Computed values

GGA-PBEsol gives ordered Sr₀.₅Ca₀.₅Mg₂Bi₂ (P2/m) a mean distance from the Mg site to its first shell of neighbours of 3.054 Å.
r²SCAN gives MgSiO₃ (Cm) a mean distance from the Mg site to its first shell of neighbours of 1.935 Å.